{"compound": "K₂SrSnTe₄", "space_group": "I4̄2m, #121", "system": "+1.5% [100] uniaxial strain, lateral dimensions fixed", "method": "DFT (PBEsol)", "remark": "doubtful", "static permittivity": 12}
{"compound": "SrThBr6", "space_group": "R-3", "method": "r2SCAN meta-GGA", "static permittivity": 7}
{"compound": "CaPdF₆", "space_group": "Fm3̄m, #225", "method": "DFT (PBEsol)", "static permittivity": 5}
{"compound": "Cs₃SeO₄H", "space_group": "P4̄3m, #215", "method": "r2SCAN+D4", "static permittivity": 6}
{"compound": "BaZnTe₂O₇", "space_group": "Ama2, #40", "method": "r2SCAN meta-GGA", "static permittivity": 14}
{"compound": "MgLuNO", "space_group": "Pmma", "method": "r2SCAN meta-GGA", "static permittivity": 49}
{"compound": "Ca₂LaTaO₆", "space_group": "R3̄, #148", "system": "at 5 gigapascals", "method": "r2SCAN meta-GGA", "static permittivity": 29, "lab value": "Ca2LaTaO6 (P21/c) at ambient pressure: static permittivity 23 (ceramic, at microwave frequency)"}
{"compound": "SrMgSe₂", "space_group": "R3̄m, #166", "method": "DFT (PBEsol)", "static permittivity": 14}
{"compound": "In3Al2P5", "space_group": "I-4m2", "system": "+2% biaxial strain in the (001) plane, other dimensions held", "method": "r2SCAN meta-GGA", "static permittivity": 12}
{"compound": "As₄O₇", "space_group": "P1̄, #2", "method": "DFT (PBEsol)", "static permittivity": 24}
{"compound": "ordered Mg₀.₂Cd₀.₈S", "space_group": "I4̄m2, #119", "method": "DFT (PBEsol)", "static permittivity": 9}
{"compound": "BaAl₂Se₄", "space_group": "I422, #97", "method": "DFT (PBEsol)", "static permittivity": 9}